Computed values

We ran r2SCAN+rVV10 on rhombohedral Mn2P2S3Se3 (R3) (ε_biax = +1% in the (0001) plane, all other strains zero) and found that its total magnetic moment per atom is 0.00 μ_B/atom.
When cubic K2ReBr6 (Fm-3m) (+2% biaxial strain in the (111) plane, other dimensions held) is calculated with DFT-PBE (remark: not the ground state), the total magnetic moment per atom is 0.33 μ_B/atom.